With ωB97X-D3(BJ), we obtain for gaseous RuF2(OH)⁺ (triplet, cation of: difluoro(hydroxo)ruthenium) an E_ZPE of 0.508 eV, a harmonic frequency of the softest vibrational mode of 147 cm-1 and a highest harmonic vibrational frequency of 3656 cm-1.